Simulation summary

We ran r2SCAN with semicore states on an O atom (bonded to 2 In, 1 Ga and 1 Zn at 1.90 to 2.19 Å) in amorphous InGaZnO<sub>4</sub> cooled from the melt at 3 K/ps (defect-free, quenched sample 3) (remark: such values missed their lab check; a learned potential made the glass; the sign means little, as η is near 1) and found that its quadrupole coupling C_Q of ¹⁷O is -2.17 MHz.
We ran r2SCAN with semicore states on an O atom (bonded to 3 In and 1 Ga at 1.86 to 2.35 Å) in amorphous In-Ga-O with In:Ga = 1:1 (defect-free, quenched sample 4) (remark: such values missed their lab check; a learned potential made the glass) and found that its quadrupole coupling C_Q of ¹⁷O is 4.01 MHz.